First-principles data

regular Si-Ge bond near the interface of SiO2 on Ge(001), 0.2 Å into the amorphous SiO2 from interface 2, total charge 0, reaction: Si-Ge + HF → Si-F + H-Ge / HSE (remark: one path at one site in one model; an end point may not be fully relaxed; more than one step, with one saddle converged; the path dips below its start; not checked against measurements) / forward barrier 1.51 eV
interstitial H near the interface of Si3N4 on the polar faces of GaN, 2.3 Å into the GaN from interface 1, the Ga face, (0001), of GaN against Si3N4, bonded to 1 N at charge +1, bonded to 2 Ga at charge -1 / HSE (remark: one site in one model) / net spin moment (charge state +1) 0.00 μB / length of the H atom's shortest bond, to N (charge state +1) 1.008 Å / intrinsic atomic orbital (IAO) charge of the H atom (charge state +1) 0.26 e
pristine iridium (111) substrate, C atom (in C10H9Co2O4; bonded to O and Co, and to Ir of the surface; one of 2 alike) of reacted dicobalt hexacarbonyl tert-butylacetylene (split into C10H9Co2O4 (on Ir), 2 × CO (on Ir) and H (on Ir)), surface concentration Γ = 0.63 nm⁻² / r2SCAN ΔSCF on r2SCAN+rVV10 geometries (remark: its lab check passed, but had no case like this; other products may be lower) / core-level C 1s binding energy (from the Fermi level, calibrated to one measured line) 285.59 eV
wz-CdS (P6_3mc) with I substituting on 6.25% of the S sites, 1.2×10²¹ cm⁻³, periodic impurity array (q = 0), undoped r2SCAN+rVV10 latt. params., w/o SOC / HSE06 on r2SCAN geometries (remark: not checked against measurements) / number of free electrons per dopant 1 / computed band gap of the undoped host 2.215 eV
MoO2(acac)2 adsorbed on Mo(321) precovered with 1.2 acac per nm², 1.67 nm² cell, acac: acetylacetonate / rev-vdW-DF2 / longest C-O bond length within the adsorbate 1.40 Å / C-H bond length within the adsorbate 1.15 Å
pristine (111) facet of Rh, ordered monolayer of the phosphonic acid C4H11O3P (R-PO(OH)2 → RPO3* + H2, R = butyl), 4.02 × 10¹⁴ molecules/cm², 1 per cell / optB88-vdW on rev-vdW-DF2 geometries (remark: not checked against measurements) / reaction energy per molecule (from the uncoated surface and the gas, negative if favourable) -1.31 eV
zinc-blende Si0.5Ge0.5 (space group F-43m), Ta_Si defect, an ordered alloy, charge -1, spin 1, about Td symmetry, nucleus: Si with 4 Ge at 2.39 to 2.40 Å, 3.96 Å from the atom with the most spin, mean of 12 alike / DD-PBE0 on HSE06 geometries (remark: the isotropic part lacks core polarization) / isotropic ²⁹Si hyperfine coupling a -28.8 MHz / axial ²⁹Si hyperfine coupling b (A∥ = a + 2b) -0.73 MHz
α-quartz GeO2 (space group P3121), Al on Ge's site next to P on Ge's site, charge 0, C1 symmetry, local vibrational mode: the 8th highest of 12, in a phonon gap / r²SCAN (remark: its lab check passed, but had no case like this) / isotope shift of the harmonic wavenumber (¹⁸O in place of ¹⁶O at an O 1.55 Å from the defect's P) -7.3 cm-1
reaction of the F⁻ anion with the silicon nitride model compound SiF3-N(SiH3)2 to break the Si–N bond under aqueous conditions, 1 M etchant, no further explicit water, associative path / ωB97M-V/C-PCM//B3LYP-D4 (remark: this method missed its lab check; with so few waters the separated reactants lie too high, so the etchant seems too reactive) / Gibbs energy of the reactant complex relative to the separated reactants (25 °C) 19.1 kJ/mol / Gibbs energy of the first transition state relative to the separated reactants (Si-F forms, 25 °C) 24.0 kJ/mol / Gibbs energy of the intermediate relative to the separated reactants (adduct, 25 °C) -116.9 kJ/mol / Gibbs energy of the product complex relative to the separated reactants (25 °C) 47.9 kJ/mol
Si-O bond breaking by H3PO4(aq) plus H3O⁺(aq) in SiO2 modeled as a Si(OSiH3)(OH)2-OH cluster, 1 M pre-complexed etchant, +3 explicit H2O, associative route / r2SCAN-D4/SMD//B3LYP-D4 (remark: this method missed its lab check) / Gibbs energy of the reactant complex relative to the separated reactants (25 °C) 19.9 kJ/mol / Gibbs energy of the first transition state relative to the separated reactants (Si-O forms and 2 H transfers, 25 °C) 66.7 kJ/mol / Gibbs energy of the first intermediate relative to the separated reactants (adduct, 25 °C) 45.7 kJ/mol / Gibbs energy of the second intermediate relative to the separated reactants (adduct, 25 °C) 47.8 kJ/mol / Gibbs energy of the second transition state relative to the separated reactants (Si-O breaks, 25 °C) 55.8 kJ/mol / Gibbs energy of the product complex relative to the separated reactants (25 °C) 21.3 kJ/mol
NbC (niobium monocarbide) (space group Fm-3m), Si diffusing by the vacancy mechanism, replacing niobium, with a niobium-site vacancy as its partner / PBEsol on r2SCAN geometries (remark: not checked against measurements; the ideal crystal is unstable in this method; activation energies built on it missed their lab check) / migration barrier (in all three dimensions) 3.89 eV / top of the highest hop in which the guest moves (above the lowest guest-vacancy pair) 1.52 eV
4H-silicon carbide (space group P6_3mc), O_i–Sc_Si, 4H polytype, charge +1, spin 1, on the quasi-cubic site of Si, about C1 symmetry, nucleus: Si with 4 C at 1.85 to 1.88 Å, 3.76 Å from the atom with the most spin / DD-PBE0 on HSE06 geometries (remark: the ground state is unsure) / net spin on the atom (in its Voronoi cell) 0.000 electrons
CH2OH on Cp-precovered Ru(10-15) (1.8 Cp/nm²), in-plane cell area 1.69 nm² / RPBE//rev-vdW-DF2 (remark: the same calculation in rev-vdW-DF2 missed its lab check on clean surfaces) / formation energy (against CH4(g), H2O(g) and H2(g)) 1.48 eV
InAlP2 (P-4m2) with Cd on 6.25% of the In sites (6.8×10²⁰ cm⁻³), ordered alloy, periodic array of neutral dopants, at the undoped r2SCAN lattice, no spin-orbit coupling / TASK on r2SCAN geometries (remark: the same calculation in HSE06 missed its lab check) / optical effective mass along c (undoped host with as many holes in rigid bands) 0.723 m_e / optical effective mass perpendicular to c (undoped host with as many holes in rigid bands) 0.613 m_e
(101) surface of α-cristobalite SiO2 with a single-silanol density of 4.9 nm⁻², Sb atom (in C4H12N2Sb; bonded to 2 N, and to O of the surface) of the adsorbed product of the step O-H* + Sb(NMe2)3 → O-Sb(NMe2)2* + HNMe2, surface concentration Γ = 0.61 nm⁻² / r2SCAN ΔSCF on r2SCAN+rVV10 geometries (remark: not checked against measurements; the product may have lower forms; less sure, as electrons probably drifted into a level that the hole pulls down) / core-level Sb 3d5/2 binding-energy shift (relative to Sb bonded to 3 N in gaseous Sb(NMe2)3) 0.97 eV / final-state (screening) part of the Sb 3d5/2 shift (relative to Sb bonded to 3 N in gaseous Sb(NMe2)3) -0.44 eV
2H-WSe2 (space group P63/mmc), Ta on W's site next to interstitial H, 2H polytype, at the measured lattice, charge 0 / r²SCAN / Bader charge of Se (mean over 4 atoms 2.4 Å from the defect's centre) -0.58 e / Bader charge of W (mean over 2 atoms 2.5 Å from the defect's centre) 1.17 e / Bader charge of Se (mean over 2 atoms 3.3 Å from the defect's centre) -0.51 e / Bader charge of Se (mean over 2 atoms 3.4 Å from the defect's centre) -0.61 e / Bader charge of W (mean over 2 atoms 3.4 Å from the defect's centre) 1.06 e / Bader charge of W (mean over 2 atoms 4.2 Å from the defect's centre) 1.05 e
the gas-phase protolysis Ni(OH)Cl + H2O → Ni(OH)2 + HCl / PW6B95-D3(BJ)//ωB97X-D3(BJ) (remark: the same calculation in ωB97M-V missed its lab check on transition metals' reaction enthalpies) / reaction enthalpy at 298 K 74.7 kJ/mol
amorphous indium-zinc oxide (1:3 In:Zn), O atom (neighbours Zn at 1.99 Å (which has 5 O), Zn at 2.01 Å (4 O), Zn at 2.07 Å (4 O), In at 2.09 Å (6 O); 2.42 Å from the defect) at interstitial H (charge -1; as H on metal; nearest metals Zn at 1.6 Å, In at 1.9 Å, Zn at 2.7 Å, Zn at 3.0 Å and Zn at 3.1 Å) / r2SCAN ΔSCF (remark: not checked against measurements; a learned potential made the glass; usually not the lowest form at this charge; without the cell's charged background, about 0.2 eV higher per unit of positive charge) / core-level O 1s binding-energy shift (relative to its element's mean in the defect-free film) -0.72 eV
an N vacancy near the interface of Al2O3 on Al0.25Ga0.75N(0001), 0.9 Å into the Al0.25Ga0.75N from interface 2, the N face, (000-1), of Al0.25Ga0.75N against Al2O3, at a site bonded to 1 Al + 3 Ga, Fermi level at the VBM of Al0.25Ga0.75N, against N2 molecules / r²SCAN (remark: one site in one model; not checked against measurements) / formation energy (charge +2) 0.29 eV / formation energy (charge +1) 0.72 eV / formation energy (charge 0) 3.70 eV / formation energy (charge -1) 7.14 eV
hexagonal boron nitride, Si_B–O_N, at the measured lattice, charge +1, spin 1/2, about Cs symmetry, nucleus: B with 2 N at 1.40 to 1.43 Å and 1 O at 1.47 Å, 2.68 Å from the atom with the most spin, mean of 2 alike / r2SCAN on HSE06 geometries (remark: in a test radical the isotropic part was over 25% off the all-electron value) / isotropic ¹¹B hyperfine coupling a -1.18 MHz / axial ¹¹B hyperfine coupling b (A∥ = a + 2b) 0.81 MHz
H2O2-mediated Al–O bond scission in the Al2O3 model cluster AlCl2(H2O)-OAl(OH)2(H2O) in water without cleavage of the etchant's O–O bond, 1 M etchant, 3 more waters treated explicitly, bond from the metal to the incoming group forms first / r2SCAN-D4/SMD//B3LYP-D4 (remark: this method missed its lab check; includes the metal's uptake of water; the metal may hold too few waters; forms with a further bridge, which can be much lower, were left out) / Gibbs energy of the reactant complex relative to the separated reactants (25 °C) -36.4 kJ/mol / Gibbs energy of the first transition state relative to the separated reactants (Al-O forms and H transfer, 25 °C) 3.4 kJ/mol / Gibbs energy of the intermediate relative to the separated reactants (with the bond whole and a new group other than water on the metal, 25 °C) -33.3 kJ/mol / Gibbs energy of the second transition state relative to the separated reactants (Al-O breaks, 25 °C) 14.5 kJ/mol / Gibbs energy of the product complex relative to the separated reactants (25 °C) -13.2 kJ/mol
Co (cobalt) (space group Fm-3m), P_i defect, FM state, most stable position, P 6-fold coordinated to Co / RPBE (remark: rough, from a coarse k-mesh) / relaxation volume 16.0 Å³
amorphous In-Ga-Zn-O (In:Ga:Zn = 5:1:6), In atom (neighbours O at 2.06, 2.06, 2.07 and 2.07 Å; nearest metal Zn at 3.03 Å; 2.27 Å from the defect) at an O vacancy (charge +1; the missing O was bonded to 2 In and 2 Zn; nearest metals Zn at 2.1 Å, In at 2.1 Å, Zn at 2.2 Å, In at 2.3 Å and Ga at 3.7 Å) / HSE06 on r2SCAN geometries (remark: a learned potential made the glass; the structure isn't a minimum in HSE06; it may ionize in a larger cell; this form is never the stable one in HSE06) / net s spin on the atom (in its PAW sphere) 0.011 electrons / net p spin on the atom (in its PAW sphere) 0.004 electrons / net d spin on the atom (in its PAW sphere) 0.004 electrons
SiO2/strained-Si0.75Ge0.25(001) (in-plane lattice constant of Si), Ge atom (bonded to 4 Si at 2.39 to 2.53 Å; 2.3 Å from the defect's centre; 0.5 Å into the Si0.75Ge0.25 from the interface) at a Ge vacancy (charge 0; 2.1 Å into the Si0.75Ge0.25 from the interface) in a stack / r2SCAN ΔSCF on HSE06 geometries (remark: atoms' shifts narrowly missed their lab check; one small model of the interface; the alloy is an ordered stand-in) / core-level Ge 2p binding-energy shift (relative to the same atom without the defect) -0.21 eV
Ta_Co in CoSi2(110) (Co/Si-terminated, site depth 1.9 Å), Ta moves off-site on relaxation / RPBE on rescaled rev-vdW-DF2 geometries (remark: the same calculation in rev-vdW-DF2 missed its lab check on pure metals; metastable, as the impurity lies lower away from the site; reference state: metastable, as the impurity lies lower away from the site) / segregation energy (from the like site 3.8 Å deep, negative if this site is favored) -0.49 eV
V_O near the Al2O3/InP(001) interface (In-terminated InP), 0.1 Å into the amorphous Al2O3 from interface 1, the upper cation-terminated (001) face of InP against Al2O3, total charge 0, reaction: the O vacancy + H2 → 2 H on its cations / r²SCAN (remark: one path at one site in one model; the products have a lower arrangement; only H's modes are counted; not checked against measurements) / zero-point correction to the forward barrier (with hydrogen) -0.097 eV / zero-point correction to the forward barrier (with deuterium) -0.069 eV / zero-point correction to the reverse barrier (with hydrogen) -0.061 eV / zero-point correction to the reverse barrier (with deuterium) -0.043 eV / zero-point correction to the reaction energy (with hydrogen) -0.036 eV / zero-point correction to the reaction energy (with deuterium) -0.025 eV
3R-molybdenum disulphide (space group R3m), Rh_Mo defect / HSE / zero phonon line (electron capture at charge 0) 0.70 eV / relaxation energy (electron capture at charge 0) 0.12 eV / mean phonon energy (electron capture at charge 0) 24 meV / lower bound on the Huang Rhys factor (electron capture at charge 0) 5.3 / classical barrier to nonradiative capture (electron capture at charge 0) 0.66 eV / emission peak if radiative (electron capture at charge 0) 0.57 eV
wurtzite GaN (space group P63mc), Li on Ga's site next to a vacancy of N, charge 0, spin 1/2, about Cs symmetry, nucleus: Ga with 4 N at 1.93 to 1.98 Å, 6.21 Å from the atom with the most spin / HSE (remark: this charge is never the stable one) / quadrupole coupling eQVzz/h of ⁶⁹Ga 9.32 MHz / field-gradient asymmetry η 0.55 / net spin on the atom (in its Voronoi cell) 0.003 electrons / net s spin on the atom (in its PAW sphere) 0.001 electrons / net p spin on the atom (in its PAW sphere) 0.001 electrons / net d spin on the atom (in its PAW sphere) 0.001 electrons
In–N bond cleavage by aqueous H3PO4 in [In(OH)3–NH2]⁻ (a cluster model of InN in alkaline solution), 1 M etchant, 3 more waters treated explicitly, bond from the metal to the incoming group forms first / ωB97M-V/SMD//B3LYP-D4 (remark: this method missed its lab check; the metal has fewer neighbors than in many solids, so may react far more easily than its film; the metal may hold too few waters; ωB97M-V's barriers on metals are below measured ones) / gas-phase electronic part of the Gibbs energy barrier at 25 °C -14.0 kJ/mol / continuum solvation part of the Gibbs energy barrier at 25 °C 66.8 kJ/mol / thermal enthalpy part of the Gibbs energy barrier at 25 °C -0.6 kJ/mol / entropic (-TΔS) part of the Gibbs energy barrier at 25 °C 2.0 kJ/mol
monoclinic hafnia, W_Hf–Sr_Hf, charge -1, spin 1/2, about C1 symmetry, nucleus: Hf with 7 O at 2.04 to 2.22 Å, 3.39 Å from the atom with the most spin / DD-PBE0 on HSE06 geometries (remark: hardly checked against measurements for such a metal; the isotropic part lacks core polarization) / isotropic ¹⁷⁷Hf hyperfine coupling a 21.8 MHz / axial ¹⁷⁷Hf hyperfine coupling b (A∥ = a + 2b) 0.68 MHz
amorphous Ga-Zn oxide (Ga:Zn = 1:1), O atom (bonded to 2 Ga and 1 Zn; 1.98 Å from the defect) at an O vacancy (charge +2; the missing O was bonded to 2 Ga and 1 Zn; nearest metals Ga at 1.8 Å, Zn at 2.5 Å, Ga at 2.6 Å, Ga at 2.7 Å and Ga at 3.4 Å) / HSE06 on r2SCAN geometries (remark: such values missed their lab check; a learned potential made the glass; includes a lasting rearrangement of the glass) / quadrupole coupling C_Q of ¹⁷O 5.97 MHz
a-InGaZnO4 (cooling rate 3 K/ps), O atom (of a hydroxyl; neighbours Zn at 2.01 Å (which has 4 O), In at 2.28 Å (6 O), In at 2.30 Å (5 O); H at 0.987 Å; 0.99 Å from the defect) at interstitial H (charge +1; as a hydroxyl; nearest metals Zn at 2.4 Å, In at 2.6 Å, In at 2.7 Å, Zn at 2.9 Å and Zn at 3.0 Å) / r2SCAN with a full core hole (remark: such values missed their lab check; a learned potential made the glass) / shift of the onset of the O K-edge absorption (relative to the same atom without the defect) 2.11 eV / shift of the centroid of the O K-edge absorption (relative to the same atom without the defect) 0.92 eV